MgPd₅In₂ (space group I4/mmm) was studied in r2SCAN, where its density of states within about 0.2 eV of the Fermi level equals 0.348 states/eV per atom, its elastic constant C11 equals 226.3 GPa, its elastic constant C12 equals 53.40 GPa, its elastic constant C13 equals 119.5 GPa, its elastic constant C33 equals 186.0 GPa and its elastic constant C44 equals 62.61 GPa.